## NdZn11 intermetallic in No. 141, temperature: 1070, phases: melt
DFT-r2SCAN results
ρ_liq (1070 K, AIMD): 6.63 g cm⁻³
average atomic diffusion coefficient in the melt at 1070 K from ab initio molecular dynamics: 2.1 10⁻⁵ cm²/s
g(EF) of the melt at T = 1070 K from ab initio MD: 0.33 per eV and atom